First-principles data

Compound & Space group & Functional & Result \\
\hline
La3IrAl3Sn2 & P-62m & r2SCAN & Al–Al nearest-neighbor distance 2.75 angstrom; nearest-neighbour Ir–Al distance 2.75 angstrom; nearest-neighbour La–Ir distance 2.98 angstrom; nearest-neighbour Al–Sn distance 3.10 angstrom \\
C$_{10}$H$_{10}$N$_4$ & P$\bar{1}$, #2 & r2SCAN+rVV10 & nearest-neighbour C–H distance 1.09 angstrom; nearest-neighbour C–N distance 1.33 angstrom \\
HfNbCAs & P6$_3$mc, #186 & r2SCAN & nearest-neighbour Nb–C distance 2.27 angstrom; nearest-neighbour Hf–C distance 2.28 angstrom; nearest-neighbour Nb–As distance 2.64 angstrom \\
LiMnInBr$_4$ & P2$_1$/m, #11 & r2SCAN+U+rVV10 & nearest-neighbour Mn–Br distance 2.50 angstrom; nearest-neighbour Li–Br distance 2.52 angstrom; nearest-neighbour In–Br distance 3.25 angstrom \\
Sc2MnPtC & P4/mmm & r2SCAN & nearest-neighbour Mn–C distance 1.92 angstrom; nearest-neighbour Sc–C distance 2.24 angstrom; nearest-neighbour Sc–Pt distance 2.95 angstrom \\
TaSb$_2$ & C2/m, #12 & r2SCAN & Sb–Sb nearest-neighbor distance 2.80 angstrom; nearest-neighbour Ta–Sb distance 2.85 angstrom \\
Sr$_3$Pd$_2$Sn$_9$ & Immm, #71 & r2SCAN & nearest-neighbour Pd–Sn distance 2.81 angstrom; Sn–Sn nearest-neighbor distance 3.02 angstrom; nearest-neighbour Sr–Sn distance 3.41 angstrom \\
RaTe$_2$ & C2/c, #15 & r2SCAN+rVV10 & Te–Te nearest-neighbor distance 2.84 angstrom; nearest-neighbour Ra–Te distance 3.59 angstrom \\
Ra$_3$PoSe$_2$ & P$\bar{3}$m1, #164 & r2SCAN+rVV10 & nearest-neighbour Ra–Se distance 3.43 angstrom; nearest-neighbour Ra–Po distance 3.62 angstrom \\
Zn3Mn9O16 & P-4m2 & r2SCAN+U & nearest-neighbour Mn–O distance 1.92 angstrom; nearest-neighbour Zn–O distance 1.97 angstrom \\
Rb$_3$Ce$_3$InS$_8$ & R$\bar{3}$m, #166 & r2SCAN+rVV10 & nearest-neighbour In–S distance 2.70 angstrom; nearest-neighbour Ce–S distance 2.81 angstrom; nearest-neighbour Rb–S distance 3.32 angstrom \\
CaPaMo$_2$O$_8$ & I$\bar{4}$, #82 & r2SCAN+U & nearest-neighbour Mo–O distance 1.86 angstrom; nearest-neighbour Pa–O distance 2.21 angstrom; nearest-neighbour Ca–O distance 2.34 angstrom \\
Na$_2$TbTmSe$_4$ & P2/m, #10 & r2SCAN+rVV10 & nearest-neighbour Tm–Se distance 2.83 angstrom; nearest-neighbour Tb–Se distance 2.86 angstrom; nearest-neighbour Na–Se distance 2.98 angstrom \\
SrSbAs & P21/m & r2SCAN+rVV10 & As–As nearest-neighbor distance 2.54 angstrom; Sb–Sb nearest-neighbor distance 2.89 angstrom; nearest-neighbour Sr–As distance 3.27 angstrom \\
ErCd & Pm$\bar{3}$m, #221 & r2SCAN & nearest-neighbour Er–Cd distance 3.19 angstrom \\
In$_4$VCl$_6$ & P4/mnc, #128 & r2SCAN+U+rVV10 & nearest-neighbour V–Cl distance 2.49 angstrom; nearest-neighbour In–Cl distance 3.00 angstrom \\
Ag3ReBr6Cl2 & C2/m & r2SCAN+rVV10 & nearest-neighbour Re–Br distance 2.49 angstrom; nearest-neighbour Ag–Cl distance 2.51 angstrom \\
SAt$_2$O$_6$ & C2/c, #15 & r2SCAN+rVV10 & nearest-neighbour S–O distance 1.48 angstrom; nearest-neighbour At–O distance 2.06 angstrom \\
MnCu$_{12}$Zn$_3$ & P4/mmm, #123 & r2SCAN & Cu–Cu nearest-neighbor distance 2.56 angstrom; nearest-neighbour Cu–Zn distance 2.56 angstrom; nearest-neighbour Mn–Cu distance 2.58 angstrom \\
RbTiTe$_2$ & C2/c, #15 & r2SCAN+rVV10 & nearest-neighbour Ti–Te distance 2.67 angstrom; nearest-neighbour Rb–Te distance 3.77 angstrom \\
BaLaCrTiO$_6$ & Pmma, #51 & r2SCAN+U & nearest-neighbour Cr–O distance 1.94 angstrom; nearest-neighbour Ti–O distance 1.94 angstrom; nearest-neighbour La–O distance 2.59 angstrom; nearest-neighbour Ba–O distance 2.80 angstrom \\
Sc6AsS3 & P21/m & r2SCAN & nearest-neighbour Sc–S distance 2.49 angstrom; nearest-neighbour Sc–As distance 2.72 angstrom \\
RuRh$_3$Pt$_{12}$ & P4/mmm, #123 & r2SCAN & Pt–Pt nearest-neighbor distance 2.75 angstrom; nearest-neighbour Ru–Pt distance 2.75 angstrom; nearest-neighbour Rh–Pt distance 2.76 angstrom \\
C$_4$H$_9$NO$_2$ & C2/c, #15 & r2SCAN+rVV10 & nearest-neighbour H–N distance 1.04 angstrom; nearest-neighbour C–H distance 1.09 angstrom; nearest-neighbour C–O distance 1.25 angstrom; nearest-neighbour C–N distance 1.50 angstrom \\
RbBeCrS$_3$ & Cmcm, #63 & r2SCAN & nearest-neighbour Be–S distance 2.08 angstrom; nearest-neighbour Cr–S distance 2.43 angstrom; nearest-neighbour Rb–S distance 3.32 angstrom \\
Y$_2$Ru$_3$Ga$_5$ & Ibam, #72 & r2SCAN & nearest-neighbour Ru–Ga distance 2.46 angstrom; nearest-neighbour Y–Ru distance 2.95 angstrom \\
Ba$_4$Au$_9$In$_{13}$ & P$\bar{6}$m2, #187 & r2SCAN & nearest-neighbour Au–In distance 2.74 angstrom; nearest-neighbour Ba–Au distance 3.53 angstrom \\
K$_2$CuCrS$_4$ & Fddd, #70 & r2SCAN+rVV10 & nearest-neighbour Cr–S distance 2.14 angstrom; nearest-neighbour Cu–S distance 2.27 angstrom; nearest-neighbour K–S distance 3.24 angstrom \\
FeNiGa & P3m1, #156 & r2SCAN & nearest-neighbour Fe–Ga distance 2.45 angstrom; nearest-neighbour Ni–Ga distance 2.45 angstrom; Fe–Fe nearest-neighbor distance 2.48 angstrom \\
HfNi$_6$Sn & P4/mmm, #123 & r2SCAN & nearest-neighbour Hf–Ni distance 2.61 angstrom; Ni–Ni nearest-neighbor distance 2.61 angstrom; nearest-neighbour Ni–Sn distance 2.61 angstrom \\
ScMn$_6$In$_6$ & Immm, #71 & r2SCAN & Mn–Mn nearest-neighbor distance 2.77 angstrom; nearest-neighbour Mn–In distance 2.80 angstrom; nearest-neighbour Sc–In distance 3.05 angstrom \\
VMnB$_4$ & I$\bar{4}$m2, #119 & r2SCAN & B–B nearest-neighbor distance 1.73 angstrom; nearest-neighbour Mn–B distance 2.29 angstrom; nearest-neighbour V–B distance 2.29 angstrom \\